First-principles data

| Crystal | System | Theory | Remark | Result |
|---|---|---|---|---|
| M-phase (P21/c) HfO2 (-111) film with 5 layers of metal ions and vacuum on both sides | O → 2 F substitution, 2 per 44 Å² on each side | r²SCAN+rVV10 | the same calculation in HSE06 missed its lab check; the k-mesh can miss a band edge | IE from the bulk valence band edge (two-face mean) 8.32 eV |
| one Au atom on free-standing monolayer 1H-MoS2 with one S vacancy in the upper face, at 6% biaxial tension | - | RPBE on r²SCAN+rVV10 geometries | not checked against measurements; from below, a trap on the path costs more to leave; the highest hop lies on one face, not in the crossing; assumes that the spin changes freely; leaving the opening costs more | top-to-bottom penetration barrier (E_b) from the as-landed adsorbed state 2.53 eV; bottom-to-top penetration barrier (E_b) from the as-landed adsorbed state 0.76 eV |
| InGaZnO4 (amorphous, low density, 4.75 g/cm³) | O atom (bonded to 2 Ga and 1 Zn; 2.99 Å from the defect) at an O vacancy holding one H (charge -1; as H on metal; the missing O was bonded to 1 In, 1 Ga and 1 Zn; nearest metals In at 2.0 Å, Zn at 2.0 Å, Ga at 2.0 Å, Ga at 3.0 Å and Zn at 3.7 Å) | LAK on r²SCAN geometries | such values missed their lab check; a learned potential made the glass; it may ionize in a larger cell; metals trap two of the electrons, and in HSE06 such forms are almost never as stable as charge +1 | oxygen-17 quadrupolar coupling C_Q 4.61 MHz |
| Ti(CH3)F3(a) → TiF3(a) + CH3(a) at the Al-terminated Al3Ti(110) surface | - | RPBE//rev-vdW-DF2 | this method puts whole depositions too far uphill | reaction energy at infinite separation of the adsorbed species 0.44 eV |
| (10-10)-oriented β-phase Si3N4 with 3 F in place of each of 6.0 N atoms per nm² of its originally bare surface | reaction N(surface) + 3 HF(g) → 3 F(surface) + NH3(g), cell area 1.32 nm² | rev-vdW-DF2//r²SCAN+rVV10 | not checked against measurements; a rebuilt layer, which a real surface needn't reach | mean energy change of the reaction on going from zero to this coverage -4.72 eV; incremental reaction energy, averaged from 4.5 per nm² up to this coverage -2.66 eV |
| gas-phase dissociation RhMe⁻ → Rh⁻ + CH3 | - | ωB97M-V//ωB97X-D3(BJ) | not checked against measurements; an atom's spin-orbit lowering may be too small | dissociation energy D_0 2.24 eV |
| amorphous Al2O3 film surface with an areal OH density of 7.2/nm² | reaction O-H* + SiMe3(NMe2) → O-SiMe3* + HNMe2 (SiMe3(NMe2) = (dimethylamino)trimethylsilane), supercell area of 1.11 nm² | rev-vdW-DF2//r²SCAN+rVV10 | r2SCAN+rVV10 missed its lab check on barriers; a higher saddle may lie on the way; one patch of a glass that a learned potential made; the saddle may be that of another motion; the slab has a lower form | energy barrier with respect to the adsorbed state 0.74 eV; transition-state energy referenced to the reactants at infinite separation -0.30 eV |
| Langmuir–Hinshelwood step Zn(C2H5)(a) + H(a) → Zn(a) + C2H6(a) on the (0001) face of Ru | - | RPBE//rev-vdW-DF2 | this method puts whole depositions too far uphill | reaction energy at infinite separation of the adsorbed species 0.08 eV |